Simulation summary

Sr2AcPaAs4 (P2/m) / r²SCAN+SOC / VB spin splitting 0.00 meV / valence-band linear Rashba/Dresselhaus spin-splitting coefficient 0.00 eV Å / spin-splitting energy ΔE (CB) 0.00 meV / conduction-band spin-splitting constant α 0.00 eV Å
AmFrTe₂ (R-3m) / r²SCAN+rVV10 / average Bader charge of Fr 0.76 e / average Bader charge of Am 1.51 e / average Bader charge of Te -1.13 e
Mg4Zn2Al (R-3m) / r²SCAN / interband imaginary permittivity ε″ at 0.5 eV 84 / interband imaginary permittivity ε″ at 0.75 eV 49 / interband imaginary permittivity ε″ at 1 eV 45 / interband imaginary permittivity ε″ at 1.25 eV 49 / interband imaginary permittivity ε″ at 1.5 eV 47 / interband imaginary permittivity ε″ at 2 eV 22
BaRuAgP (P4/nmm) / r²SCAN / interband imaginary permittivity ε″ at 0.5 eV 31 / interband imaginary permittivity ε″ at 0.75 eV 29 / interband imaginary permittivity ε″ at 1 eV 28 / interband imaginary permittivity ε″ at 1.25 eV 16 / interband imaginary permittivity ε″ at 1.5 eV 13 / interband imaginary permittivity ε″ at 2 eV 13
Cs₄S₄U (I-42m) / r²SCAN+rVV10 / V/N 40 Å3/atom
SrIrO3 (R-3c) / r²SCAN / average spin moment per Ir atom including induced moments 0.99 Bohr magnetons
Dy₂Ge₂Mg (P4/mbm) / r²SCAN / Ge–Ge nearest-neighbor distance 2.51 Å / shortest Mg–Ge distance 2.87 Å / shortest Dy–Ge distance 2.94 Å
GaN₂Zr₃ (P6₃/mmc) / r²SCAN / shear modulus 114 GPa / Young's modulus 282 GPa / Poisson's ratio ν 0.24 / ρ_calc 6.99 g/cc / K 181 GPa / universal anisotropy index (5G_V/GR + KV/KR − 6) 0.06
FeCmO₃ (Pnma) / r²SCAN+U / electron effective mass 8.60 m_0
diphosphorus trisulfide (P₂S₃) (Pmn2₁) / HSE06 / theoretical bandgap 3.2 eV
N₂SnSr₂ (Cmce) / r²SCAN / V/N 20 Å3/atom
strontium gallium tantalate (Sr₂GaTaO₆) (Fm-3m) / r²SCAN / average Bader charge of Sr 1.64 e / average Bader charge of Ga 2.05 e / average Bader charge of Ta 2.98 e / average Bader charge of O -1.38 e
AcBi₃Mg₃ (R-3) / r²SCAN+rVV10 / theoretical direct band gap with SOC 0.70 eV
AgCaNi (Imma) / r²SCAN / Ca-site Vzz -0.18 ×10²¹ V/m² / η of the EFG at Ca 0.97 / Ca NQCC (absolute value) 0.178 MHz / highest nuclear quadrupole resonance frequency of calcium 0.034 MHz / Ni-site Vzz -2.46 ×10²¹ V/m² / η of the EFG at Ni 0.61
MnRhSi₂Y (I-4m2) / r²SCAN / bulk modulus K 135 GPa
IrO₆PuSr (P-31c) / r²SCAN / m*_DOS (electrons) 5.1 m_0 / effective DOS Nc (T = 300 K) 2.9e+20 cm⁻³ / energy separation to the next conduction band of the same spin 0.00 eV / hole effective mass 4.4 m_0 / effective hole mass for density of states calculations 5.5 m_0 / hole effective density of states (Nv) at 300 K 3.3e+20 cm⁻³
Ba₂LaRbTe₄ (P2/m) / r²SCAN+rVV10 shifted to the HSE06 gap / index of refraction at 589 nm for light polarized 44° from the c-axis 2.67 / refractive index for 589 nm light polarised parallel to the b-axis 2.72 / refractive index n at 26° from [100] (λ = 589 nm) 2.89
CdSnGeO5 (C2/c) / r²SCAN / m*_DOS (electrons) 0.27 m_0 / effective DOS Nc (T = 300 K) 3.5e+18 cm⁻³ / spacing of the two lowest CBs 3.47 eV / hole effective mass 5.5 m_0 / effective hole mass for density of states calculations 15 m_0 / hole effective density of states (Nv) at 300 K 1.5e+21 cm⁻³
Na2PuBr5 (Cmcm) / r²SCAN+rVV10 / electron effective mass 10.00 m_0
InO₁₀U₃ (P-1) / r²SCAN+U / per-atom electron population of the occupied U(5f) states 2.5 / occupied U 5f band centre relative to the VBM -2.69 eV / per-atom electron population of the occupied O(2p) states 4.5 / occupied O 2p band centre relative to the VBM -3.28 eV
In₃Mg₃Pd₂Pt (P-62m) / r²SCAN / Mg-site Vzz -1.29 ×10²¹ V/m² / η of the EFG at Mg 0.27 / Mg NQCC (absolute value) 6.23 MHz / highest nuclear quadrupole resonance frequency of magnesium 1.84 MHz / In-site Vzz 5.05 ×10²¹ V/m² / η of the EFG at In 0.51
C₃₆H₂₆S₄ (P-1) / r²SCAN+rVV10 shifted to the HSE06 gap / refractive index n at 32° from [100] (λ = 589 nm) 1.57 / index of refraction at 589 nm for light polarized 39° from the c-axis 1.75 / real part of the refractive index at 589 nm with the electric field 45° off the b axis 5.99
SrMgAu4Sn2 (R-3m) / r²SCAN / ħω_p (intraband, unscreened) 4.61 eV / minimum unscreened plasma energy over polarizations 2.76 eV / first (lowest) plasmon energy 11.72 eV / −ε′/ε″ (633 nm) 0.46 / total solar absorptance of an opaque surface 31 % / visible light transmittance of a 10 nm film 24 %
V2Fe4GeSi (P4/mmm) / r²SCAN / mean V Bader volume 9.4 Å³ / mean Fe Bader volume 11.6 Å³ / mean Ge Bader volume 14.0 Å³ / mean Si Bader volume 12.9 Å³
Y10RuAl3 (P63/mmc) / r²SCAN / average Bader charge of Y 0.98 e / average Bader charge of Ru -3.12 e / average Bader charge of Al -1.94 e
TaW (Imma) / r²SCAN / bulk modulus K 255 GPa
BSeF (Pm) / r²SCAN+rVV10 shifted to the HSE06 gap / index of refraction at 589 nm for light polarized perpendicular to the ab-plane 1.96 / real part of the refractive index for E ∥ a at 589 nm 2.13 / refractive index for 589 nm light polarised parallel to the b-axis 2.38
Ca₂NiPd₃ (R-3m) / r²SCAN / Ni NQCC (absolute value) 4.10 MHz / highest nuclear quadrupole resonance frequency of nickel 2.05 MHz / Pd-site Vzz -11.5 ×10²¹ V/m² / η of the EFG at Pd 0.46 / Pd NQCC (absolute value) 184 MHz / highest nuclear quadrupole resonance frequency of palladium 53.0 MHz
MgNi₂O₃ (Immm) / r²SCAN+U / elastic tensor component C11 356 GPa / elastic tensor component C12 111 GPa / elastic tensor component C13 127 GPa / elastic tensor component C22 370 GPa / elastic tensor component C23 109 GPa / elastic tensor component C33 349 GPa
GePt₈Ti₂ (Immm) / r²SCAN / density of electronic states at εF 0.23 per eV per atom
C₁₅H₁₅NO₂ (P-1) / r²SCAN+rVV10 / elastic tensor component C24 2.4 GPa / elastic tensor component C25 0.9 GPa / elastic tensor component C26 3.1 GPa / elastic tensor component C34 4.8 GPa / elastic tensor component C35 6.3 GPa / elastic tensor component C36 4.8 GPa
GaMg₃N (Pm-3m) / r²SCAN / bulk modulus K 81 GPa